Computed values

According to ωB97M-V//ωB97X-D3(BJ), gaseous TaClBr3 (name: tribromochlorotantalum) has a tantalum 5d content of the orbital vacated by vertical electron removal of 65 %, a bromine 4p content of the orbital vacated by vertical electron removal of 22 %, a chlorine 3p content of the orbital vacated by vertical electron removal of 6 %, a fraction of the vertically ionized orbital outside the occupied free-atom shells of 5 % and a √⟨r²⟩ of the orbital emptied upon vertical ionization of 1.8 angstrom. At the ωB97M-V//ωB97X-D3(BJ) level, gaseous TaS2 (name: tantalum disulfide) shows a tantalum 5d content of the orbital vacated by vertical electron removal of 59 %, a tantalum 6s content of the orbital vacated by vertical electron removal of 37 % and a √⟨r²⟩ of the orbital emptied upon vertical ionization of 1.5 angstrom. According to ωB97M-V//ωB97X-D3(BJ), gaseous TaHCl3 (name: trichlorohydridotantalum) has a tantalum 5d content of the orbital vacated by vertical electron removal of 75 %, a chlorine 3p content of the orbital vacated by vertical electron removal of 18 %, a fraction of the vertically ionized orbital outside the occupied free-atom shells of 5 % and a √⟨r²⟩ of the orbital emptied upon vertical ionization of 1.6 angstrom. According to ωB97M-V//ωB97X-D3(BJ), gaseous TaH4 (name: tantalum tetrahydride) has a tantalum 5d content of the orbital vacated by vertical electron removal of 97 % and a √⟨r²⟩ of the orbital emptied upon vertical ionization of 1.3 angstrom.